First-principles data

compound	symmetry	theory	remark	E_f [eV atom⁻¹]
Ti₃V₃MoCo	#69	MACE-MPA-0 (machine-learned potential)	-	-0.06
Ti₃VAu₂	#8	r²SCAN	-	-0.24
ZrPt₂Se₃Te₃	#156	r2SCAN+D3(BJ)	-	-0.62
Cd₈S₅Se₂Te	#156	WC	doubtful: it includes the strain energy of another functional's geometry	-0.56